DFT results

crystal	case	functional	remark	stable defect charge from VBM to CBM of amorphous InGaZnO₄ [e]
model 2 of the a-SiO₂/a-InGaZnO₄ interface with a nearby O vacancy and added H	at a depth of 2.1 Å in amorphous InGaZnO₄ from interface 2	HISS	one site in one model; shallow levels aren't counted; the passivant doesn't stay bonded at the defect; its depth differs with its charge	3
V_O with 2 added H near the a-Al₂O₃/a-InGaZnO₄ interface	at a depth of 2.0 Å in amorphous Al₂O₃ from interface 2	HSE06 hybrid DFT	one site in one model; shallow levels aren't counted; the passivant doesn't stay bonded at the defect; includes a wider rearrangement of the stack; its depth differs with its charge	4